formula & space group & method & result \\
\hline
Ba8 Pd2 Pt1 Rh1 & Cmmm, no. 65 & r2SCAN & mean net atomic charge of Ba from Bader analysis 0.90 e; mean net atomic charge of Rh from Bader analysis -1.96 e; mean net atomic charge of Pd from Bader analysis -1.71 e; mean net atomic charge of Pt from Bader analysis -1.84 e \\
Ge1 Ir1 Ru1 Zn1 & F$\bar{4}$3m, no. 216 & r2SCAN & Ru 4d projected DOS at the Fermi level (states/eV per Ru atom) 0.47; Ir 5d projected DOS at the Fermi level (states/eV per Ir atom) 0.24; Zn 3d projected DOS at the Fermi level (states/eV per Zn atom) 0.018; Ge 4s projected DOS at the Fermi level (states/eV per Ge atom) 0.048; Ge 4p projected DOS at the Fermi level (states/eV per Ge atom) 0.11 \\
Li2 Ni3 O8 Rh1 & C2/m, no. 12 & r2SCAN+U & effective electron mass at 3° to the c direction 0.82 m_e; effective electron mass in the b direction 1.6 m_e; CB effective mass m$_e$* at 3° from the a* direction 31 m_e \\
K5NpO6 & C2/m & r2SCAN & V/N 18 Å³/atom \\
Co1 La1 Si1 & P4/nmm, no. 129 & r2SCAN+rVV10 & La-site V$_{zz}$ 2.05 ×10²¹ V/m²; quadrupole asymmetry parameter for lanthanum 0.25; magnitude of e²qQ/h at the La site 10.2 MHz; La NQR frequency ν$_{NQR}$ (highest line) 2.18 MHz; Co-site V$_{zz}$ -5.32 ×10²¹ V/m²; quadrupole asymmetry parameter for cobalt 0.61 \\
Mg1 Se6 Y5 & C2/m, no. 12 & r2SCAN & Y 4d electron count per atom (filled states) 2.2; Se 4p electron count per atom (filled states) 4.7; occupied Se 4p band center relative to the Fermi level -5.20 eV \\
V3MoRu2 & Cmmm & r2SCAN & Mo-site V$_{zz}$ 2.76 ×10²¹ V/m²; quadrupole asymmetry parameter for molybdenum 0.02; magnitude of e²qQ/h at the Mo site 1.47 MHz; Mo NQR frequency ν$_{NQR}$ (highest line) 0.440 MHz \\
Al1 Mn2 Pd9 & P4/mmm, no. 123 & r2SCAN & Fermi-level density of states 0.78 per eV per atom \\